DFT results

## HfO2 on Si(001), Hf atom (bonded to 5 O at 1.96 to 2.15 Å; 3.7 Å from the defect's centre; 2.3 Å into the amorphous HfO2 from the interface) at a Si vacancy (charge 0; 0.4 Å into the Si from the interface) in a stack
PBEsol ΔSCF on HSE06 geometries results
remark: atoms' shifts narrowly missed their lab check; one small model of the interface; the frozen core made Hf's shifts 21% too large in test molecules
ΔBE (Hf 4f, same atom, with defect minus without): 0.27 eV
Hf 4f ΔBE, initial-state part (with defect minus without, same atom): 0.41 eV
screening part of the defect-induced Hf 4f core-level shift (same atom, with vs. without the defect): -0.14 eV